Y2BiGaS6 [P21/m], (100) surface, ending in Bi over half a plane of S and S by r2SCAN+rVV10 => unoccupied surface-state position below the conduction band edge 1.55 eV, mean in-plane tensile surface stress -0.2 N/m
(1-10) Cu2ZnSnSe3S surface [P1], ZnSe-terminated, with CuSe beneath by DFT (r2SCAN) => electron work function 5.52 eV
MgZn2Te3 [Cc], tellurium vacancy (VTe), Wyckoff position 4a (0.37, 0.24, 0.63) by hybrid DFT (HSE06) (remark: further charges may be stable) => (2+/0) transition level above the valence band 1.25 eV, (2+/0) transition level below the conduction band 1.34 eV
rock-salt RbH [Fm-3m] by r2SCAN+rVV10 with HSE06 band edges => p-type pinning energy E_pin(p) − E_VBM 1.92 eV, n-type pinning energy below the conduction band minimum 0.00 eV
BeSiAsP [Cc], arsenic vacancy (VAs) by DD-RSH-CAM => (+/0) donor level above the valence band 0.88 eV, (+/0) donor level below the conduction band 0.88 eV, (0/-) acceptor level above the valence band 1.51 eV, (0/-) acceptor level below the conduction band 0.25 eV
K2TiF5 [Pnma], (001) surface, ending in K over 2 F, K and 2 F, from the bulk band edges by r2SCAN+U => valence band maximum below the vacuum level 2.95 eV
(130) RbEr2Cu3S5 surface [Cmcm], Cu-terminated, with Rb beneath, from the bulk band edges by hybrid DFT (HSE06) (remark: 4f levels left out) => valence band maximum below the vacuum level 4.84 eV
Ca2MgAs2 [Cmc21], calcium antisite on the magnesium site (CaMg), under the most favorable growth conditions for the defect by r2SCAN+rVV10 with HSE06 band edges => formation energy (charge 0, Fermi level at VBM) 0.71 eV, formation energy (charge -1, Fermi level at VBM) 3.10 eV